{"formula": "dissociation of adsorbed SiH₂Cl₂ into adsorbed SiHCl₂ and H on the Cl-covered, Si-terminated NbSi₂(101̄2) surface (9.1 Cl nm⁻²)", "case": "slab cell with a surface area of 1.53 nm²", "xc": "harmonic transition-state theory on optB88-vdW//rev-vdW-DF2", "remark": "the same calculation in rev-vdW-DF2 missed its lab check on clean surfaces' barriers; the surface itself rearranges; the layer rearranges into a lower form than its reference; an adsorbed state may be short-lived; it may split as it lands; the layer has a lower arrangement that the search missed; counts from the reactant's rearranged layer; the top may be too high, as its layer is in a higher form than the reactant's; the search may have missed a lower arrangement of the layer; may include a further rebuilding of the surface; the barrier may be far too high, as the top wasn't joined to the reactant; no saddle, as the path falls straight to the products", "log₁₀ of the forward rate constant kf (s⁻¹) at 200 °C": -5.1, "log₁₀ of the forward rate constant kf (s⁻¹) at 300 °C": -2.4, "log₁₀ of the forward rate constant kf (s⁻¹) at 400 °C": -0.5}
{"formula": "the reaction Co(cyclo[CCHCHCHCH])(Cp)* → Co(Cp)* + cyclo[CCHCHCHCH]* on Co/Si-terminated CoSi(100)", "xc": "harmonic transition-state theory on r2SCAN+rVV10//rev-vdW-DF2", "remark": "the same calculation in rev-vdW-DF2 missed its lab check on barriers; an adsorbate's ring lies on the surface, and has nearly left its metal; the energy of spin polarization is rev-vdW-DF2's; the slab's lower magnetic state isn't used", "log₁₀ of the forward rate constant kf (s⁻¹) at 200 °C": 2.9, "log₁₀ of the forward rate constant kf (s⁻¹) at 300 °C": 4.7, "log₁₀ of the forward rate constant kf (s⁻¹) at 400 °C": 6.0}
{"formula": "reaction MoO₂Br₂* + H* → MoO₂Br* + HBr* on Si-terminated tetragonal MoSi₂(112) precovered with 7.3 H per nm²", "case": "slab cell with a surface area of 1.24 nm²", "xc": "harmonic transition-state theory on rev-vdW-DF2", "remark": "this method missed its lab check on clean surfaces' barriers; the surface itself rearranges; the layer rearranges into a higher form than its reference, and a lower one may exist; may be too fast, as any rise to the separated fragments isn't counted", "log10 of the forward rate constant in s⁻¹ at 200 °C, per site at unit coverages": -0.4, "log10 of the forward rate constant in s⁻¹ at 300 °C, per site at unit coverages": 2.2, "log10 of the forward rate constant in s⁻¹ at 400 °C, per site at unit coverages": 4.0}
{"formula": "reaction Ni(CH2CHCH2)(Cp)* → Ni(CH2CHCH)(Cp)* + H* on Ni-terminated δ-Ni2Si(100) (axes b < a < c) precovered with 5.7 CH3 per nm²", "case": "slab cell with a surface area of 1.05 nm²", "xc": "harmonic transition-state theory on r2SCAN+rVV10//rev-vdW-DF2", "remark": "the same calculation in rev-vdW-DF2 missed its lab check on clean surfaces' barriers; the layer rearranges into a higher form than its reference, and a lower one may exist; may be too fast, as any rise to the separated fragments isn't counted", "log₁₀ of the forward rate constant kf (s⁻¹) at 200 °C": 3.1, "log₁₀ of the forward rate constant kf (s⁻¹) at 300 °C": 4.7, "log₁₀ of the forward rate constant kf (s⁻¹) at 400 °C": 5.9, "log10 of the reactive sticking probability at 300 °C, assuming no blocking by the layer": -6.3}
{"formula": "reaction Rh(hfac)(CO)2* + H* → Rh(CO)2* + Hhfac* on Rh(100)", "case": "Hhfac: hexafluoroacetylacetone (enol), hfac: hexafluoroacetylacetonate", "xc": "harmonic transition-state theory on rev-vdW-DF2", "remark": "this method missed its lab check on barriers", "log10 of the forward rate constant in s⁻¹ at 200 °C, per site at unit coverages": -1.7, "log10 of the forward rate constant in s⁻¹ at 300 °C, per site at unit coverages": 1.0, "log10 of the forward rate constant in s⁻¹ at 400 °C, per site at unit coverages": 3.0, "log10 of the backward rate constant in site⁻¹ s⁻¹ at 300 °C and unit coverages": 2.7}
{"formula": "H₂O* → OH* + H* on Ir(111) at a MeCp precoverage of 1.9 nm⁻²", "case": "slab cell with a surface area of 1.61 nm²", "xc": "harmonic transition-state theory on RPBE//rev-vdW-DF2", "log₁₀ of the forward rate constant kf (s⁻¹) at 200 °C": 2.1, "log₁₀ of the forward rate constant kf (s⁻¹) at 300 °C": 3.6, "log₁₀ of the forward rate constant kf (s⁻¹) at 400 °C": 4.7, "log10 of the backward rate constant in site⁻¹ s⁻¹ at 300 °C and unit coverages": 8.5}
{"formula": "reaction TiF4* → TiF3* + F* on Al-terminated γ-TiAl(110) precovered with 8.8 H per nm²", "case": "slab cell with a surface area of 1.37 nm²", "xc": "harmonic transition-state theory on RPBE//rev-vdW-DF2", "remark": "may be too fast, as any rise to the separated fragments isn't counted", "log₁₀ of the forward rate constant kf (s⁻¹) at 200 °C": 1.9, "log₁₀ of the forward rate constant kf (s⁻¹) at 300 °C": 3.9, "log₁₀ of the forward rate constant kf (s⁻¹) at 400 °C": 5.3, "log10 of the reactive sticking probability at 300 °C, assuming no blocking by the layer": 0.0}
{"formula": "dissociation of adsorbed MoO₂Br₂ into adsorbed MoO₂Br and Br on C₂H₅-precovered Mo(110) (3.6 C₂H₅ per nm²)", "case": "slab cell with a surface area of 1.12 nm²", "xc": "harmonic transition-state theory on optB88-vdW//rev-vdW-DF2", "remark": "the same calculation in rev-vdW-DF2 missed its lab check on clean surfaces' barriers; the layer rearranges into a higher form than its reference, and a lower one may exist; the saddle has no imaginary mode on a rigid slab; may be too fast, as any rise to the separated fragments isn't counted", "log₁₀ of the forward rate constant kf (s⁻¹) at 200 °C": 8.5, "log₁₀ of the forward rate constant kf (s⁻¹) at 300 °C": 9.2, "log₁₀ of the forward rate constant kf (s⁻¹) at 400 °C": 9.8}
{"formula": "formation of SiH(CH₃)₂* and CH₃* from SiH(CH₃)₃* on the (0001) facet of Ru already carrying 5.9 CH₃* per nm²", "case": "slab cell with a surface area of 1.02 nm²", "xc": "harmonic transition-state theory on r2SCAN+rVV10//rev-vdW-DF2", "remark": "the same calculation in rev-vdW-DF2 missed its lab check on clean surfaces' barriers; an adsorbed state may be short-lived; only an estimate, as no saddle converged; may be too fast, as any rise to the separated fragments isn't counted", "log₁₀ of the forward rate constant kf (s⁻¹) at 200 °C": 5.9, "log₁₀ of the forward rate constant kf (s⁻¹) at 300 °C": 6.8, "log₁₀ of the forward rate constant kf (s⁻¹) at 400 °C": 7.4}
{"formula": "CH₃CH₂CH₂_ads → CH₃CHCH₂_ads + H_ads on aluminum-terminated Ni₂Al₃(101̄1)", "xc": "harmonic transition-state theory on RPBE//rev-vdW-DF2", "log₁₀ of the forward rate constant kf (s⁻¹) at 200 °C": 2.0, "log₁₀ of the forward rate constant kf (s⁻¹) at 300 °C": 3.9, "log₁₀ of the forward rate constant kf (s⁻¹) at 400 °C": 5.3, "log10 of the backward rate constant in site⁻¹ s⁻¹ at 300 °C and unit coverages": 2.8}
{"formula": "reaction Al(acac)(CH3)2* → Al(acac)(CH3)* + CH3* on Al/Cu-terminated η2-CuAl(001) (axes b < c < a)", "case": "acac: acetylacetonate", "xc": "harmonic transition-state theory on RPBE//rev-vdW-DF2", "log₁₀ of the forward rate constant kf (s⁻¹) at 200 °C": 8.3, "log₁₀ of the forward rate constant kf (s⁻¹) at 300 °C": 9.0, "log₁₀ of the forward rate constant kf (s⁻¹) at 400 °C": 9.5, "log10 of the backward rate constant in site⁻¹ s⁻¹ at 300 °C and unit coverages": 2.3, "log10 of the reactive sticking coefficient at 300 °C": -8.8}
{"formula": "cyclo[CH(SiH₂)CHCHCHCH]* → cyclo[CH(SiH)CHCHCHCH]* + H* on the Si/Ti-terminated C54-TiSi₂(131) surface (axes a < b < c)", "xc": "harmonic transition-state theory on RPBE//rev-vdW-DF2", "remark": "an adsorbate has partly split", "log₁₀ of the forward rate constant kf (s⁻¹) at 200 °C": 8.6, "log₁₀ of the forward rate constant kf (s⁻¹) at 300 °C": 9.4, "log₁₀ of the forward rate constant kf (s⁻¹) at 400 °C": 10.0}
{"formula": "AlClI₃* → AlI₃* + Cl* step on the (101) face of Al/Cu-terminated θ-CuAl₂", "xc": "harmonic transition-state theory on rev-vdW-DF2", "remark": "this method missed its lab check on barriers; the path may rise further; only an estimate, as no saddle converged; further bonds break past the saddle", "log₁₀ of the forward rate constant kf (s⁻¹) at 200 °C": 10.3, "log₁₀ of the forward rate constant kf (s⁻¹) at 300 °C": 10.7, "log₁₀ of the forward rate constant kf (s⁻¹) at 400 °C": 11.0, "log10 of the backward rate constant in site⁻¹ s⁻¹ at 300 °C and unit coverages": 5.0}
{"formula": "Langmuir–Hinshelwood step Al(CH₃)₃* + PtF₆* → Al(CH₃)₃F* + PtF₅* on Pt(111)", "xc": "harmonic transition-state theory on rev-vdW-DF2", "remark": "this method missed its lab check on barriers; a bond is so stretched that an adsorbate may be little more than its pieces; only an estimate, as no saddle converged", "log10 of the forward rate constant in s⁻¹ at 200 °C, per site at unit coverages": 13.0, "log10 of the forward rate constant in s⁻¹ at 300 °C, per site at unit coverages": 13.1, "log10 of the forward rate constant in s⁻¹ at 400 °C, per site at unit coverages": 13.1, "log10 of the backward rate constant in site⁻¹ s⁻¹ at 300 °C and unit coverages": -3.9}
{"formula": "Al(CH₃)₂F* dissociation into Al(CH₃)F* and CH₃* on the Al/Co-terminated CoAl(110) surface", "xc": "harmonic transition-state theory on r2SCAN+rVV10//rev-vdW-DF2", "remark": "the same calculation in rev-vdW-DF2 missed its lab check on barriers; the slab's lower magnetic state isn't used", "log₁₀ of the forward rate constant kf (s⁻¹) at 200 °C": 10.8, "log₁₀ of the forward rate constant kf (s⁻¹) at 300 °C": 11.1, "log₁₀ of the forward rate constant kf (s⁻¹) at 400 °C": 11.2, "log10 of the backward rate constant in site⁻¹ s⁻¹ at 300 °C and unit coverages": 2.3, "log10 of the reactive sticking coefficient at 300 °C": 0.0}
{"formula": "step Co(CH₃CH(CH₃)NC(CH₂)NCH(CH₃)CH₃)* → Co* + CH₃CH(CH₃)NC(CH₂)NCH(CH₃)CH₃* on the (110) face of CoSi₂, Co/Si-terminated", "xc": "harmonic transition-state theory on r2SCAN+rVV10//rev-vdW-DF2", "remark": "the same calculation in rev-vdW-DF2 missed its lab check on barriers; the saddle has no imaginary mode on a rigid slab; the barrier may be too low, as DFT didn't follow the whole path", "log₁₀ of the forward rate constant kf (s⁻¹) at 200 °C": 2.3, "log₁₀ of the forward rate constant kf (s⁻¹) at 300 °C": 4.3, "log₁₀ of the forward rate constant kf (s⁻¹) at 400 °C": 5.6, "log10 of the backward rate constant in site⁻¹ s⁻¹ at 300 °C and unit coverages": -1.0}